Computed values

Formula, System, Functional, Remark, Mg 2p3/2 chemical shift referenced to the substrate's own Mg 2p3/2 line [eV]
bare MgO(100), "surface Mg atom (bonded to 5 O, and to O of the adsorbate; level with the adsorbate-free surface's top heavy atom; one of 2 alike) beside intact adsorbed CoCp(CO)2, coverage 0.71 per nm²", HSE06 ΔSCF on r²SCAN+rVV10 geometries, "its lab check passed, but had no case like this", 0.69